We ran the study of a defect in HSE06 (with r2SCAN's lattice and size correction) on Ge incorporated on the Ac sublattice in actinium mercury sulfide (Ac2HgS4) (space group C2/m) and found that its defect acceptor ionization energy EA − EV calculated with HSE06 is 1.46 eV, its HSE06-calculated depth ΔE of the deepest defect level from the closer of Ec and Ev is 1.46 eV and its EC − ED for Ge (HSE06) is 1.79 eV.

We ran a hydrogen-like model (on r2SCAN's band mass) on K incorporated on the Ba sublattice in barium thulium telluride (BaTm2Te4) (space group Pnma) (remark: a hydrogen-like estimate; 4f levels left out) and found that its defect acceptor ionization energy EA − EV calculated with HSE06 is 0.03 eV and its HSE06-calculated depth ΔE of the deepest defect level from the closer of Ec and Ev is 0.03 eV.

We ran a hydrogen-like model (on r2SCAN+rVV10's band mass) on Na incorporated on the Sb sublattice in YSb3Se6 (space group P21/m) (remark: a hydrogen-like estimate) and found that its defect acceptor ionization energy EA − EV calculated with HSE06 is 0.01 eV and its HSE06-calculated depth ΔE of the deepest defect level from the closer of Ec and Ev is 0.05 eV.

We ran the study of a defect in HSE06 (with r2SCAN+rVV10's lattice and size correction) on Fe on Be's site in ZnBeTe2 (space group P-4m2) and found that its defect acceptor ionization energy EA − EV calculated with HSE06 is 1.75 eV and its HSE06-calculated depth ΔE of the deepest defect level from the closer of Ec and Ev is 0.76 eV.

We ran the study of a defect in HSE06 (with r2SCAN's lattice and size correction) on Nb incorporated on the Hf sublattice in cotunnite hafnium oxide (space group Pnma) and found that its defect acceptor ionization energy EA − EV calculated with HSE06 is 4.05 eV, its HSE06-calculated depth ΔE of the deepest defect level from the closer of Ec and Ev is 1.45 eV and its HSE06 donor transition level of the dopant below the conduction-band minimum is 1.45 eV.

We ran the study of a defect in HSE06 (with r2SCAN's lattice and size correction) on O on P's site in CdGa4P4S (space group R3m) and found that its defect acceptor ionization energy EA − EV calculated with HSE06 is 1.35 eV, its HSE06-calculated depth ΔE of the deepest defect level from the closer of Ec and Ev is 1.00 eV and its EC − ED for O (HSE06) is 1.00 eV.

We ran the study of a defect in HSE06 (with r2SCAN+rVV10's lattice and size correction) on Cu incorporated on the Cd sublattice in magnesium cadmium zinc selenide (MgCd2ZnSe4) (space group I-4) and found that its defect acceptor ionization energy EA − EV calculated with HSE06 is 0.80 eV and its HSE06-calculated depth ΔE of the deepest defect level from the closer of Ec and Ev is 0.80 eV.

We ran the study of a defect in HSE06 (with r2SCAN+rVV10's lattice and size correction) on Na on Bi's site in Bi3SbTe6 (space group P21/m) and found that its defect acceptor ionization energy EA − EV calculated with HSE06 is 0.23 eV and its HSE06-calculated depth ΔE of the deepest defect level from the closer of Ec and Ev is 0.23 eV.

When Co on Sn's site in In6SnBr8 (space group R-3) is calculated with the study of a defect in HSE06 (with r2SCAN+rVV10's lattice and size correction), the defect acceptor ionization energy EA − EV calculated with HSE06 is 1.74 eV.

When Zn incorporated on the Mo sublattice in 2H-molybdenum disulfide is calculated with the study of a defect in HSE06 (with r2SCAN+rVV10's lattice and size correction), the defect acceptor ionization energy EA − EV calculated with HSE06 is 0.28 eV and the HSE06-calculated depth ΔE of the deepest defect level from the closer of Ec and Ev is 0.30 eV.

When O incorporated on the N sublattice in LiGe2N3 (space group Cmc21) is calculated with the study of a defect in HSE06 (on r2SCAN's structures), the defect acceptor ionization energy EA − EV calculated with HSE06 is 3.81 eV, the HSE06-calculated depth ΔE of the deepest defect level from the closer of Ec and Ev is 0.57 eV and the HSE06 donor transition level of the dopant below the conduction-band minimum is 0.57 eV.

We ran the study of a defect in HSE06 (with r2SCAN's lattice and size correction) on Ti incorporated on the Sn sublattice in Cd2SnSiP4 (space group I-4) and found that its defect acceptor ionization energy EA − EV calculated with HSE06 is 1.16 eV and its HSE06-calculated depth ΔE of the deepest defect level from the closer of Ec and Ev is 0.81 eV.

We ran the study of a defect in HSE06 (with r2SCAN+rVV10's lattice and size correction) on Cu incorporated on the Cd sublattice in cadmium beryllium selenide (Cd3BeSe4) (space group P-43m) and found that its defect acceptor ionization energy EA − EV calculated with HSE06 is 1.01 eV and its HSE06-calculated depth ΔE of the deepest defect level from the closer of Ec and Ev is 1.01 eV.

We ran a hydrogen-like model (on r2SCAN+rVV10's band mass) on Bi vacancy in Bi3Te2S (space group P-3m1) (remark: a hydrogen-like estimate) and found that its defect acceptor ionization energy EA − EV calculated with HSE06 is 0.00 eV and its HSE06-calculated depth ΔE of the deepest defect level from the closer of Ec and Ev is 0.01 eV.

We ran the study of a defect in HSE06 (with r2SCAN+rVV10's lattice and size correction) on F on O's site in Bi2P4O13 (space group C2/c) and found that its defect acceptor ionization energy EA − EV calculated with HSE06 is 4.02 eV, its HSE06-calculated depth ΔE of the deepest defect level from the closer of Ec and Ev is 2.43 eV and its HSE06 donor transition level of the dopant below the conduction-band minimum is 2.43 eV.

When interstitial H in lead titanium oxide (Pb2Ti3O8) (space group C2/m) is calculated with the study of a defect in HSE06 (with r2SCAN+rVV10's lattice and size correction), the defect acceptor ionization energy EA − EV calculated with HSE06 is 2.65 eV and the HSE06 ΔE_form(H_i, q = +1) at the top of the valence band with the chemical potential taken from H2 gas is -1.00 eV.